Hf2MoSnTe6S2 in P2/m by TM (remark: doubtful: it includes the strain energy of another functional's geometry) -> heat of formation -0.60 eV/atom
SrLa2Se2F4 in I4/mmm by DFT-PBEsol -> heat of formation -3.34 eV/atom
CaSnBr4 in C2/m by hybrid DFT (HSE06) (remark: doubtful: it includes the strain energy of another functional's geometry) -> heat of formation -1.55 eV/atom
W2IrRh3Al2 in Cmcm by PET-OMAD-S (machine-learned potential) -> heat of formation -0.60 eV/atom
CaYAg2Sn2 in P-3m1 by rev-vdW-DF2 -> heat of formation -0.49 eV/atom
Pt2Ni in C2/m by DFT-PBEsol -> heat of formation -0.05 eV/atom
MgIn2P2 in P6_3/mmc by r²SCAN+rVV10 -> heat of formation -0.40 eV/atom
TiHf2TaSi4 in Pmmm by DFT (r2SCAN) -> heat of formation -0.39 eV/atom